Calculated properties

Q: What does LDA give for a N atom occupying a P lattice site (site 3 of 3) in orthorhombic GaIn<sub>5</sub>P<sub>3</sub>As<sub>3</sub> (space group #25) (1 out of 6) (remark: doubtful: it includes the strain energy of another functional's geometry)?
A: The substitution energy is 0.77 eV.